Calculated properties

Ti3CoN [Cmcm] was studied in DFT (r2SCAN), where its ratio of the second-greatest to the greatest of the three principal plasma energies equals 0.59, its share of sunlight that a flat surface absorbs equals 44 %, its transmittance of daylight through a film 200 nm thick equals 0.00 %, its plasmonic quality −ε1/ε2 at 555 nm equals 0.00, its reflectance at 555 nm equals 51 % and its contrast of the reflectance between polarisations at 555 nm equals 4 points. MgGa2 [P6/mmm] was studied in DFT (r2SCAN), where its ratio of the second-greatest to the greatest of the three principal plasma energies equals 0.94, its share of sunlight that a flat surface absorbs equals 13 %, its transmittance of daylight through a film 10 nm thick equals 14 %, its plasmonic quality −ε1/ε2 at 250 nm equals 3.07, its reflectance at 250 nm equals 83 % and its contrast of the reflectance between polarisations at 250 nm equals 13 points. Within DFT (r2SCAN), MgIr7 [Fm-3m] is found to have a ratio of the second-greatest to the greatest of the three principal plasma energies of 1, a share of sunlight that a flat surface absorbs of 21 %, a transmittance of daylight through a film 10 nm thick of 12 %, a plasmonic quality −ε1/ε2 at 633 nm of 0.73, a reflectance at 633 nm of 75 % and a contrast of the reflectance between polarisations at 633 nm of 0 points. Within DFT (r2SCAN), Ba5Al9 [R-3m] is found to have a ratio of the second-greatest to the greatest of the three principal plasma energies of 1, a share of sunlight that a flat surface absorbs of 43 %, a transmittance of daylight through a film 10 nm thick of 21 %, a plasmonic quality −ε1/ε2 at 800 nm of 0.00, a reflectance at 800 nm of 54 % and a contrast of the reflectance between polarisations at 800 nm of 6 points. Within DFT (r2SCAN), ScZr3 [P6_3/mmc] is found to have a ratio of the second-greatest to the greatest of the three principal plasma energies of 0.94, a share of sunlight that a flat surface absorbs of 39 %, a transmittance of daylight through a film 10 nm thick of 17 %, a plasmonic quality −ε1/ε2 at 633 nm of 0.00, a reflectance at 633 nm of 58 % and a contrast of the reflectance between polarisations at 633 nm of 7 points. Sc5NiPb3 [P6_3/mcm] was studied in DFT (r2SCAN), where its ratio of the second-greatest to the greatest of the three principal plasma energies equals 0.51, its share of sunlight that a flat surface absorbs equals 48 %, its transmittance of daylight through a film 10 nm thick equals 26 %, its plasmonic quality −ε1/ε2 at 300 nm equals 0.00, its reflectance at 300 nm equals 47 % and its contrast of the reflectance between polarisations at 300 nm equals 3 points. Within DFT (r2SCAN), Hf5Ge3N [P6_3/mcm] is found to have a ratio of the second-greatest to the greatest of the three principal plasma energies of 0.62, a share of sunlight that a flat surface absorbs of 50 %, a transmittance of daylight through a film 10 nm thick of 25 %, a plasmonic quality −ε1/ε2 at 633 nm of 0.00, a reflectance at 633 nm of 45 % and a contrast of the reflectance between polarisations at 633 nm of 2 points. Ba2InPb [Amm2] was studied in r²SCAN+rVV10, where its ratio of the second-greatest to the greatest of the three principal plasma energies equals 0.68, its share of sunlight that a flat surface absorbs equals 56 %, its transmittance of daylight through a film 200 nm thick equals 0.00 %, its plasmonic quality −ε1/ε2 at 555 nm equals 0.00, its reflectance at 555 nm equals 47 % and its contrast of the reflectance between polarisations at 555 nm equals 14 points. Within DFT (r2SCAN), Mn5GeSi2 [Amm2] is found to have a ratio of the second-greatest to the greatest of the three principal plasma energies of 0.75, a share of sunlight that a flat surface absorbs of 46 %, a transmittance of daylight through a film 10 nm thick of 24 %, a plasmonic quality −ε1/ε2 at 633 nm of 0.00, a reflectance at 633 nm of 55 % and a contrast of the reflectance between polarisations at 633 nm of 5 points. Within DFT (r2SCAN), HfTi2C3 [Immm] is found to have a ratio of the second-greatest to the greatest of the three principal plasma energies of 0.99, a share of sunlight that a flat surface absorbs of 50 %, a transmittance of daylight through a film 200 nm thick of 0.00 %, a plasmonic quality −ε1/ε2 at 555 nm of 0.00, a reflectance at 555 nm of 45 % and a contrast of the reflectance between polarisations at 555 nm of 0 points. Within DFT (r2SCAN), Ho3SnTe2 [Immm] is found to have a ratio of the second-greatest to the greatest of the three principal plasma energies of 0.94, a share of sunlight that a flat surface absorbs of 60 %, a transmittance of daylight through a film 10 nm thick of 39 %, a plasmonic quality −ε1/ε2 at 633 nm of 0.00, a reflectance at 633 nm of 37 % and a contrast of the reflectance between polarisations at 633 nm of 3 points. LaSc2S4 [Pnma] was studied in DFT (r2SCAN), where its ratio of the second-greatest to the greatest of the three principal plasma energies equals 0.33, its share of sunlight that a flat surface absorbs equals 74 %, its transmittance of daylight through a film 200 nm thick equals 19 %, its plasmonic quality −ε1/ε2 at 555 nm equals 0.00, its reflectance at 555 nm equals 18 % and its contrast of the reflectance between polarisations at 555 nm equals 3 points. Within r²SCAN+rVV10, Pr4SiSe3 [I4/mmm] is found to have a ratio of the second-greatest to the greatest of the three principal plasma energies of 1, a share of sunlight that a flat surface absorbs of 57 %, a transmittance of daylight through a film 10 nm thick of 52 %, a plasmonic quality −ε1/ε2 at 633 nm of 0.00, a reflectance at 633 nm of 31 % and a contrast of the reflectance between polarisations at 633 nm of 2 points. Nb2Te [P4/nmm] was studied in DFT (r2SCAN), where its ratio of the second-greatest to the greatest of the three principal plasma energies equals 1, its share of sunlight that a flat surface absorbs equals 46 %, its transmittance of daylight through a film 10 nm thick equals 26 %, its plasmonic quality −ε1/ε2 at 633 nm equals 0.00, its reflectance at 633 nm equals 55 % and its contrast of the reflectance between polarisations at 633 nm equals 7 points. Sc4PtGa3 [Pmm2] was studied in DFT (r2SCAN), where its ratio of the second-greatest to the greatest of the three principal plasma energies equals 0.50, its share of sunlight that a flat surface absorbs equals 43 %, its transmittance of daylight through a film 10 nm thick equals 34 %, its plasmonic quality −ε1/ε2 at 633 nm equals 0.30, its reflectance at 633 nm equals 57 % and its contrast of the reflectance between polarisations at 633 nm equals 8 points. Sc3Cu4Ge4 [Immm] was studied in DFT (r2SCAN), where its ratio of the second-greatest to the greatest of the three principal plasma energies equals 0.82, its share of sunlight that a flat surface absorbs equals 49 %, its transmittance of daylight through a film 10 nm thick equals 21 %, its plasmonic quality −ε1/ε2 at 633 nm equals 0.00, its reflectance at 633 nm equals 51 % and its contrast of the reflectance between polarisations at 633 nm equals 2 points. Within DFT (r2SCAN), PrPdSb [P63/mmc] is found to have a ratio of the second-greatest to the greatest of the three principal plasma energies of 1, a share of sunlight that a flat surface absorbs of 52 %, a transmittance of daylight through a film 200 nm thick of 0.00 %, a plasmonic quality −ε1/ε2 at 555 nm of 0.00, a reflectance at 555 nm of 45 % and a contrast of the reflectance between polarisations at 555 nm of 4 points. Y2Zr3Si4 [P2_1/c] was studied in DFT (r2SCAN), where its ratio of the second-greatest to the greatest of the three principal plasma energies equals 0.95, its share of sunlight that a flat surface absorbs equals 51 %, its transmittance of daylight through a film 10 nm thick equals 30 %, its plasmonic quality −ε1/ε2 at 633 nm equals 0.00, its reflectance at 633 nm equals 46 % and its contrast of the reflectance between polarisations at 633 nm equals 2 points. Ti8Al4CN3 [P-3m1] was studied in r²SCAN+rVV10, where its ratio of the second-greatest to the greatest of the three principal plasma energies equals 1, its share of sunlight that a flat surface absorbs equals 48 %, its transmittance of daylight through a film 10 nm thick equals 25 %, its plasmonic quality −ε1/ε2 at 633 nm equals 0.00, its reflectance at 633 nm equals 43 % and its contrast of the reflectance between polarisations at 633 nm equals 6 points. Bi4GaTe7 [P-3m1] was studied in r²SCAN+rVV10, where its ratio of the second-greatest to the greatest of the three principal plasma energies equals 1, its share of sunlight that a flat surface absorbs equals 39 %, its transmittance of daylight through a film 10 nm thick equals 7 %, its plasmonic quality −ε1/ε2 at 633 nm equals 0.00, its reflectance at 633 nm equals 60 % and its contrast of the reflectance between polarisations at 633 nm equals 3 points. Within DFT (r2SCAN), Zr5VSb2 [I4/mcm] is found to have a ratio of the second-greatest to the greatest of the three principal plasma energies of 0.50, a share of sunlight that a flat surface absorbs of 44 %, a transmittance of daylight through a film 10 nm thick of 25 %, a plasmonic quality −ε1/ε2 at 633 nm of 0.00, a reflectance at 633 nm of 54 % and a contrast of the reflectance between polarisations at 633 nm of 2 points. Hf6PtAl2 [P-62m] was studied in DFT (r2SCAN), where its ratio of the second-greatest to the greatest of the three principal plasma energies equals 0.30, its share of sunlight that a flat surface absorbs equals 45 %, its transmittance of daylight through a film 10 nm thick equals 22 %, its plasmonic quality −ε1/ε2 at 633 nm equals 0.00, its reflectance at 633 nm equals 49 % and its contrast of the reflectance between polarisations at 633 nm equals 10 points. D019 Ti3Ga was studied in DFT (r2SCAN), where its ratio of the second-greatest to the greatest of the three principal plasma energies equals 0.60, its share of sunlight that a flat surface absorbs equals 41 %, its transmittance of daylight through a film 10 nm thick equals 21 %, its plasmonic quality −ε1/ε2 at 633 nm equals 0.00, its reflectance at 633 nm equals 54 % and its contrast of the reflectance between polarisations at 633 nm equals 1 points. Hf5Sn4 [P6_3/mcm] was studied in DFT (r2SCAN), where its ratio of the second-greatest to the greatest of the three principal plasma energies equals 0.62, its share of sunlight that a flat surface absorbs equals 47 %, its plasmonic quality −ε1/ε2 at 1550 nm equals 0.00, its reflectance at 1550 nm equals 59 % and its contrast of the reflectance between polarisations at 1550 nm equals 9 points.